Pt2SSe2Te, In substituting for Pt (next to 3 Se and 3 Te) in a sheet, 1 in 8
functional: PET-OMAD-S (machine-learned potential)
remark: doubtful: it includes the strain energy of another functional's geometry
substitution energy E_sub: 0.44 eV

monoclinic WMo2S6 (Cm), ultrathin sheet, 1-layer slab
functional: HSE06@PBE
calculated direct band gap: 2.241 eV

spinel Ni3S4
functional: DFT-r2SCAN
density of states within about 0.4 eV of the Fermi energy: 0.536 states/eV per atom

(100)-oriented monoclinic RuCoGeSi surface (P2_1), 4.6 Å thin film
functional: DFT-PBEsol
net spin moment: 0.15 Bohr magnetons per atom

(110)-oriented tetragonal HfSnS4 surface (I4_1/a), 4.4 Å thin film
functional: WC
EA: 4.60 eV

(001)-oriented B1 InN surface, 11.8 Å thin film
functional: RPBE
calculated VBM–CBM gap: 0.00 eV
experimental value: bulk InN (P63mc): band gap 0.7 eV (300 K, direct)

LuSc3Au4Sn4 (P-43m)
functional: DFT-PBE
D_calc: 9.290 g/cm3
⟨dNN⟩: 2.824 angstrom
unit-cell parameter a: 6.551 angstrom
avg. distance from Sc to its 4 NNs: 2.824 angstrom
avg. distance from Lu to its 4 NNs: 2.874 angstrom

Cr3Ir (Pm-3n)
functional: DFT-PBE
remark: doubtful
density of states within about 0.4 eV of the Fermi energy: 1.422 states/eV per atom